At the DFT (r2SCAN) level, orthorhombic Mn2Pt5Sn in Pbam shows an E_f of -0.59 eV/atom.